{"compound": "orthorhombic Ga2BP3", "space_group": "Imm2", "system": "-3% equibiaxial strain in (001)", "method": "DFT-PBEsol", "conduction-band effective mass [mₑ]": 0.29}
{"compound": "Mo4S7Se", "space_group": "Cm", "method": "DFT-PBE", "remark": "doubtful", "conduction-band effective mass [mₑ]": 0.57}
{"compound": "orthorhombic yttrium aluminum nitride YAl2N3", "space_group": "Immm", "method": "DFT-PBE", "conduction-band effective mass [mₑ]": 0.39}
{"compound": "rhombohedral lead magnesium sulfide PbMg3S4", "space_group": "R3m", "method": "DFT-r2SCAN", "conduction-band effective mass [mₑ]": 0.83}
{"compound": "monoclinic ordered Cd0.25Zn0.75O", "space_group": "Cm", "system": "-1% equibiaxial strain in (100)", "method": "DFT-PBEsol", "remark": "doubtful: the gap is so narrow that the bands may be inverted", "conduction-band effective mass [mₑ]": 0.06}
{"compound": "trigonal indium gallium aluminum selenide InGa2AlSe4", "space_group": "P3m1", "system": "-1% equibiaxial strain in (0001)", "method": "PBE+D3(BJ)", "remark": "doubtful", "conduction-band effective mass [mₑ]": 0.49}
{"compound": "51R-SiC", "space_group": "R3m", "system": "+1.5% uniaxial strain along [0001], other dimensions held", "experiment": "unstrained SiC (phase not stated): electron mass = 0.6 m_e (mean value)", "method": "DFT-PBEsol", "conduction-band effective mass [mₑ]": 0.49}
{"compound": "orthorhombic barium strontium hafnium oxide BaSrHf2O6", "space_group": "Pmm2", "system": "+3% equibiaxial strain in (100)", "method": "DFT-r2SCAN", "conduction-band effective mass [mₑ]": 0.57}
{"compound": "rhombohedral B2NP", "space_group": "R3m", "method": "GFN1-xTB (tight binding)", "conduction-band effective mass [mₑ]": 0.70}
{"compound": "LaYNb2O8", "space_group": "I-4", "system": "on the lattice of LaScNb2O8", "method": "AM05", "conduction-band effective mass [mₑ]": 2.62}
{"compound": "NaLiBa2As2", "space_group": "P-62m", "system": "-1.5% biaxial strain in the (10-10) plane", "method": "DFT-PBE", "conduction-band effective mass [mₑ]": 0.20}
{"compound": "orthorhombic barium magnesium titanium oxide BaMgTi2O6", "space_group": "Pmm2", "method": "DFT-PBEsol", "remark": "doubtful", "conduction-band effective mass [mₑ]": 0.99}